Calculated properties

Compound	Case	Functional	Remark	XPS chemical shift ΔE$_b$ of the O 1s level relative to its mean in the defect-free film [eV]
a-InGaZnO$_4$ at a low density of 5.53 g/cm³	O atom (of a hydroxyl; neighbours Ga at 1.90 Å (which has 4 O), Ga at 2.06 Å (5 O); H at 1.002 Å; 1.0 Å from the defect) at an O vacancy holding two H (charge +2; as one H on metal and a hydroxyl; the missing O was bonded to 1 Ga and 2 Zn; nearest metals Ga at 2.1 Å, Zn at 2.2 Å, Zn at 2.5 Å, Zn at 3.3 Å and Ga at 3.9 Å)	r2SCAN ΔSCF	a learned potential made the glass; without the cell's charged background, about 0.2 eV higher per unit of positive charge	1.83